Calculated properties

We ran PET-OMat-S+D3(BJ) (machine-learned potential) on Ru$_{4}$Ge$_{3}$Si (space group R3, No. 146) ((0001) biaxial strain, ε = +1%) and found that its energy relative to the unstrained cell is 3.159 meV/atom and its mean in-plane stress, positive in tension is 3.622 GPa.